DFT results

With optB86b-vdW on r2SCAN geometries, we obtain for Pd diffusion by exchange with a vacancy in Si2W (#139) (replacing silicon, with a silicon-site vacancy as its partner) (remark: not checked against measurements; may not be converged with the cell's size) a binding energy of the solute–vacancy pair (positive values mean binding) of -0.28 eV.
Calculations on Pd diffusion by exchange with a vacancy in NTa (#187) (replacing nitrogen, with a nitrogen-site vacancy as its partner) with RPBE on r2SCAN geometries (remark: not checked against measurements; the host rearranges differently round the pair and the lone vacancy) yield a binding energy of the solute–vacancy pair (positive values mean binding) of 0.92 eV.
Calculations on vanadium diffusion by exchange with a vacancy in RuSi (#221) (replacing silicon, with a silicon-site vacancy as its partner) with RPBE on r2SCAN geometries (remark: not checked against measurements; the lone guest isn't fully relaxed; a moment differs between the k-meshes) yield a binding energy of the solute–vacancy pair (positive values mean binding) of 0.14 eV.
Calculations on Zr diffusion by exchange with a vacancy in Al3Ru2 (#139) (replacing aluminum, with an aluminum-site vacancy as its partner) with optB86b-vdW on r2SCAN geometries (remark: not checked against measurements; a lower, disordered structure isn't counted) yield a binding energy of the solute–vacancy pair (positive values mean binding) of 0.03 eV.
Calculations on Al diffusion by exchange with a vacancy in B2Nb (#191) (replacing niobium, with a niobium-site vacancy as its partner) with r2SCAN meta-GGA (remark: not checked against measurements; the ideal crystal is unstable in this method) yield a binding energy of the solute–vacancy pair (positive values mean binding) of 0.05 eV.